When the (1 0 0) surface plane of Mg5CdO6 (C2/m, #12) (thickness t = 13.9 Å) is calculated with GGA-PBE, the specific surface energy is 2.17 J/m2.

When the (11-20) surface plane of AgBiAsI (R3m, #160) (thickness t = 8.3 Å) is calculated with GGA-PBEsol (remark: doubtful: it includes the strain energy of another functional's geometry), the specific surface energy is 0.31 J/m2.

We ran PET-OMAD-S (machine-learned potential) on the (11-20) surface plane of Cd2SeTe (P3m1, #156) (thickness t = 6.8 Å) and found that its specific surface energy is 0.26 J/m2.

When the (001) surface of rock-salt HfC (Fm-3m) (18.4 Å film) is calculated with SevenNet-l3i5 (machine-learned potential), the specific surface energy is 1.95 J/m2. As measured, HfC (phase not stated) has a mean surface energy of 1.825 J/m² (1773 K, multiphase equilibrium).

We ran rSCAN on the (11-20) surface plane of AlB2P2Sb (P3m1, #156) (thickness t = 7.2 Å) (remark: doubtful: it includes the strain energy of another functional's geometry) and found that its specific surface energy is 0.88 J/m2.

When the (0001) surface plane of phenacite-type Ge3N4 (thickness t = 6.1 Å) is calculated with GGA-PBE (remark: doubtful: it includes the strain energy of another functional's geometry), the specific surface energy is 1.87 J/m2.

When the (0 0 1) surface plane of paracostibite (CoSbS) (thickness t = 17.3 Å) is calculated with PET-MAD-S 1.6 (machine-learned potential), the specific surface energy is 0.91 J/m2.

When the (0 0 1) surface plane of FeSi-type CoSi (thickness t = 8.8 Å) is calculated with MACE-MPA-0 (machine-learned potential), the specific surface energy is 1.99 J/m2.

We ran revPBE on the (010) surface of InGa2P3 (Imm2) (5.9 Å film) (remark: doubtful: it includes the strain energy of another functional's geometry) and found that its specific surface energy is 0.62 J/m2.

We ran GGA-PBE on the (0 0 1) surface plane of In2Ga (I4/mmm, #139) (thickness t = 18.9 Å) (remark: doubtful: it includes the strain energy of another functional's geometry) and found that its specific surface energy is 0.31 J/m2.

When the (0 1 0) surface plane of GeSi2N4 (P21/m, #11) (thickness t = 5.9 Å) is calculated with GGA-PBEsol, the specific surface energy is 2.52 J/m2.

We ran GGA-PBE on the (110) surface of AlN (F-43m) (4.6 Å film) and found that its specific surface energy is 2.31 J/m2.

We ran GGA-PBEsol on the (1 0 0) surface plane of MoSi2-type FeAl2 (I4/mmm, #139) (thickness t = 7.4 Å) (remark: doubtful) and found that its specific surface energy is 2.77 J/m2.

When the (0 1 0) surface plane of MgZnO2 (C2/m, #12) (thickness t = 4.5 Å) is calculated with GGA-PBEsol, the specific surface energy is 2.05 J/m2.

When the (10-10) surface plane of wurtzite InN (P63mc, #186) (thickness t = 6.1 Å) is calculated with GGA-PBE (remark: doubtful: it includes the strain energy of another functional's geometry), the specific surface energy is 1.21 J/m2.

When the (1 0 0) surface plane of RbNaLi2O2 (Pmn21, #31) (thickness t = 3.4 Å) is calculated with GGA-PBEsol, the specific surface energy is 0.44 J/m2.

We ran MACE-MPA-0 (machine-learned potential) on the (1 0 0) surface plane of CoSbO4 (I-4m2, #119) (thickness t = 5.9 Å) and found that its specific surface energy is 0.70 J/m2.

When the (1 0 0) surface plane of CuIn2PS2 (I-4m2, #119) (thickness t = 4.0 Å) is calculated with GGA-PBE (remark: doubtful: it includes the strain energy of another functional's geometry), the specific surface energy is 0.35 J/m2.

When the (110) surface of LaNiSi (I41md) (5.8 Å film) is calculated with DFT-LDA, the specific surface energy is 1.40 J/m2.

When the (0 1 0) surface plane of BaCuF4 (Cmc21, #36) (thickness t = 14.3 Å) is calculated with GGA-PBEsol, the specific surface energy is 0.28 J/m2.

When the (0 1 0) surface plane of TaWSi4 (Cmmm, #65) (thickness t = 11.9 Å) is calculated with GGA-PBEsol, the specific surface energy is 2.49 J/m2.

When the (1 1 0) surface plane of TaMn2Al (Fm-3m, #225) (thickness t = 4.2 Å) is calculated with DFT-LDA (remark: doubtful: it includes the strain energy of another functional's geometry), the specific surface energy is 2.79 J/m2.

When the (1 1 0) surface plane of zincblende HgTe (thickness t = 11.8 Å) is calculated with SCAN (remark: doubtful: it includes the strain energy of another functional's geometry), the specific surface energy is 0.15 J/m2.

When the (11-20) surface of ZnSiN2 (R3m) (7.7 Å film) is calculated with PET-OMAD-S (machine-learned potential), the specific surface energy is 1.21 J/m2.

We ran PET-OMat-S (machine-learned potential) on the (1 1 0) surface plane of Fe2CoCu (Pmmm, #47) (thickness t = 6.2 Å) and found that its specific surface energy is 1.98 J/m2.

When the (1 0 0) surface plane of BaRhAgAs2 (I-4m2, #119) (thickness t = 8.9 Å) is calculated with GGA-PBE, the specific surface energy is 0.42 J/m2.

We ran GGA-PBE on the (1 1 0) surface plane of chalcopyrite CuInSe2 (I-42d, #122) (thickness t = 4.1 Å) (remark: doubtful: it includes the strain energy of another functional's geometry) and found that its specific surface energy is 0.34 J/m2.

We ran GGA-PBEsol on the (0 1 0) surface plane of M'-YTaO4 (P2/c, #13) (thickness t = 5.5 Å) (remark: doubtful: it includes the strain energy of another functional's geometry) and found that its specific surface energy is 0.77 J/m2.

When the (11-20) surface plane of TiMoC (P3m1, #156) (thickness t = 4.5 Å) is calculated with SevenNet-0 (machine-learned potential), the specific surface energy is 2.76 J/m2.

When the (1 1 0) surface plane of beta-LiPb (thickness t = 9.9 Å) is calculated with GGA-PBEsol, the specific surface energy is 0.53 J/m2.

We ran revPBE on the (11-20) surface plane of GaAl2P3 (P3m1, #156) (thickness t = 9.7 Å) (remark: doubtful: it includes the strain energy of another functional's geometry) and found that its specific surface energy is 0.80 J/m2.

When the (1 0 0) surface plane of AuAl (P21/m, #11) (thickness t = 19.1 Å) is calculated with r²SCAN (remark: doubtful: it includes the strain energy of another functional's geometry), the specific surface energy is 1.29 J/m2.